Calculated properties

## K3TeF (space group Pm-3m), -2.4% biaxial strain in the (001) plane
GGA-PBEsol results
density: 3.192 g/cm³
mean distance to the nearest neighbour: 2.778 Å
shortest distance from F to its first shell of neighbours: 2.548 Å
longest distance from F to its first shell of neighbours: 2.642 Å
strain normal to the (001) plane: 1.203 %

## Ge5CSi10 (space group P1)
PET-MAD-S 1.6 (machine-learned potential) results
bulk modulus: 90 GPa

## scandium fluoride (space group No. 167)
GGA-PBE results
lowest optical phonon at the zone centre (negative if imaginary): 22.27 cm⁻¹
mean electronic relative permittivity: 2.231
long-wavelength refractive index (mean over directions): 1.494
birefringence (extraordinary less ordinary index): 0.000
measured: ScF3 (Pm-3m): refractive index 1.401 (at 589 nm, only one index listed)

## KLaNbRuO6 (space group No. 216)
r²SCAN results
density of states within about 0.2 eV of the Fermi level: 0.269 states/eV per atom
spin polarisation near the Fermi level: -99.52 %
largest spin moment on one atom: 0.809 μB